When Sr4Se3Te in I4/mmm is calculated with DFT-HSE06, the GH is 26.77 GPa, the E_Hill is 65.92 GPa, the elastic stiffness constant C11 is 93.13 GPa, the elastic stiffness constant C12 is 14.18 GPa, the elastic stiffness constant C13 is 14.57 GPa and the elastic stiffness constant C33 is 94.99 GPa.
We ran r²SCAN+SOC on the La2ScAg (110) surface in P4mm (d_slab = 5.0 Å) and found that its computed band gap is 0.00 eV.
When Fe5Co in P-1 is calculated with PBEsol+DMFT, the maximum PM-phase persistent d-shell moment is 2.019 Bohr magnetons and the largest instantaneous d-shell moment m_inst is 2.472 Bohr magnetons.
We ran r²SCAN+D3(BJ) on purple plague (AuAl2) and found that its mean density of states in a window of roughly ±0.4 eV centred on EF is 0.289 states/eV per atom.
We ran DFT-PBEsol on the LaScPt2Zn (100) surface in I-4m2 (d_slab = 6.1 Å) and found that its workfunction is 3.57 eV.
We ran mBEEF on Sc2HfIn in P4/mmm and found that its mean density of states in a window of roughly ±0.2 eV centred on EF is 0.882 states/eV per atom and its Fermi-surface average of vF is 3.389 10⁵ m/s.
When a slab model of the (001) surface of KHgSe (ca. 7 Å thick, in the ordered crystal's own setting, outermost K sites occupied by Rb) is calculated with HSE06@PBE, the conduction band minimum below the vacuum level is 1.65 eV.
We ran DD-RSH-CAM on a Br atom occupying a Se lattice site in Cs2NbSeCl5 in I4mm (1/4 substitution) and found that its computed E_gap (HOMO-LUMO) is 3.504 eV, its total spin moment ms of the cell is 1 Bohr magnetons and its largest local magnetic moment (spin contribution) is 0.813 Bohr magnetons.
We ran r²SCAN+D3(BJ)-ATM on a Se atom occupying a Cl lattice site (site 2 of 2) in Ag4Cl3Br in I-42m (1/12 substitution) (remark: doubtful: it includes the strain energy of another functional's geometry) and found that its substitution energy E_sub is 1.70 eV.
We ran DFT (LDA) on a neutral Rb vacancy (6-fold site) in Rb4IrO4 in C2/m (36 atoms per supercell, pure elements as reference) (remark: doubtful: it includes the strain energy of another functional's geometry) and found that its formation enthalpy is 2.18 eV.
When a Pt atom occupying an Au lattice site in L12-ordered Au3Cu (1/24 substitution) is calculated with DFT-PBEsol, the substitution energy E_sub is -0.21 eV.
When Y8GaP3Se4 in R-3m is calculated with r²SCAN+D3(BJ)-ATM, the mean density of states in a window of roughly ±0.4 eV centred on EF is 0.270 states/eV per atom.
We ran r²SCAN+SOC on a Hg atom occupying a Zn lattice site in Pd7Au3Zn2 in Fmmm (1/6 substitution) and found that its mean density of states in a window of roughly ±0.4 eV centred on EF is 0.671 states/eV per atom.
We ran SG4 on W substituting for Nb in SrNbIr2Al in I-4m2 (1 in 5) and found that its mean density of states in a window of roughly ±0.4 eV centred on EF is 0.792 states/eV per atom.
We ran r²SCAN+SOC on MgPt2Si2 in C2/m (remark: doubtful: it includes the strain energy of another functional's geometry) and found that its ΔEf is -0.71 eV/atom.
We ran SevenNet-0 (machine-learned potential) on V12AlGaN2 in R-3 and found that its V/N is 12.8 Å³/atom.
When a neutral Al-on-Zn antisite (next to 2 Al, 2 Mo and 6 Zn) in Mo2Zn9Al3 in P-3m1 (periodic cell with 42 atoms) is calculated with DFT-r2SCAN, the mean density of states in a window of roughly ±0.4 eV centred on EF is 0.278 states/eV per atom.
When a neutral Ni-on-Ti antisite in Ti2WNi in P4/mmm (periodic cell with 32 atoms) is calculated with DFT-HSE06, the mean density of states in a window of roughly ±0.4 eV centred on EF is 0.671 states/eV per atom.
We ran TM on the SrPt2GaAl (100) surface in I-4m2 (d_slab = 6.3 Å) and found that its mean density of states in a window of roughly ±0.2 eV centred on EF is 0.462 states/eV per atom.
We ran HSE12+SOC on a slab model of the (100) surface of Sr2ZnPAs (ca. 14 Å thick, in the ordered crystal's own setting, outermost P sites occupied by N) and found that its computed lowest direct bandgap is 1.285 eV.
We ran DFT-HSE06 on Mg2CdHgTeSe3 in P1 and found that its computed band gap is 1.91 eV.
When the Mg5Pt2 (001) surface in C2/c (d_slab = 7.5 Å) is calculated with r²SCAN+D3(BJ)+SOC, the mean density of states in a window of roughly ±0.2 eV centred on EF is 0.374 states/eV per atom.
We ran DFT-PBEsol on NbRhAl2 in P4/mmm and found that its bulk modulus is 176 GPa.
When Li8TeS3 in Pm-3m is calculated with PET-OMat-S (machine-learned potential), the V/N is 17.3 Å³/atom.